First-principles data

Formula; Space group; Functional; Result; lab value
RbGaSi2Te6; P1; r2SCAN+rVV10; "theoretical density 4.77 g/cc; decomposition energy ΔEd (compound minus competing phases) -27 meV per atom; cohesion energy 3.27 eV per atom"; -
CsLuO2; R3; r²SCAN; theoretical density 5.54 g/cc; CsLuO2 (phase not stated): density = 7.8 g/cm³
RbHgF3; P63/mmc; r²SCAN; "theoretical density 5.43 g/cc; decomposition energy ΔEd (compound minus competing phases) 29 meV per atom; cohesion energy 2.91 eV per atom"; -
Tl2PbS2; R-3m; optB86b-vdW; theoretical density 7.86 g/cc; -
Ba2RhH4; I4/mmm; LDA; "theoretical density 5.46 g/cc; total density of states (TDOS) at EF 0.30 per eV per atom"; -
NaCaLaH6; P-6; r2SCAN+rVV10; "theoretical density 3.08 g/cc; decomposition energy ΔEd (compound minus competing phases) 11 meV per atom"; -
disodium acetylide (Na2C2); I41/acd; r²SCAN; "theoretical density 1.64 g/cc; cohesion energy 4.23 eV per atom"; density = 1.575 g/cm³ (tetragonal)
KYO(CO3); P-6m2; r²SCAN; "theoretical density 3.51 g/cc; cohesion energy 5.93 eV per atom"; -
SrLaCu2Sb2; P-3m1; r²SCAN; "theoretical density 6.48 g/cc; decomposition energy ΔEd (compound minus competing phases) 54 meV per atom; cohesion energy 3.98 eV per atom; total density of states (TDOS) at EF 0.38 per eV per atom"; -
defect chalcopyrite HgAl2S4; -; r2SCAN+rVV10; "theoretical density 4.07 g/cc; decomposition energy ΔEd (compound minus competing phases) -17 meV per atom; cohesion energy 3.92 eV per atom"; density = 4 g/cm³
Tc2H; P-31m; r²SCAN; "theoretical density 10.80 g/cc; decomposition energy ΔEd (compound minus competing phases) 17 meV per atom; cohesion energy 5.03 eV per atom; total density of states (TDOS) at EF 0.50 per eV per atom"; -
Th(CN2)2; I4/mmm; r²SCAN; "theoretical density 5.50 g/cc; cohesion energy 6.54 eV per atom"; -
Hg3Sb2F12; P-1; r2SCAN+D4; theoretical density 5.62 g/cc; -
CaIrB; Cmce; r²SCAN; "theoretical density 7.49 g/cc; decomposition energy ΔEd (compound minus competing phases) 16 meV per atom; cohesion energy 5.77 eV per atom; total density of states (TDOS) at EF 0.29 per eV per atom"; -
Cs3BN2; P21/c; r2SCAN+rVV10; "theoretical density 4.73 g/cc; decomposition energy ΔEd (compound minus competing phases) -41 meV per atom; cohesion energy 3.62 eV per atom"; -
monoclinic aluminium niobate; C2/m; optB86b-vdW; "theoretical density 4.28 g/cc; decomposition energy ΔEd (compound minus competing phases) -14 meV per atom"; -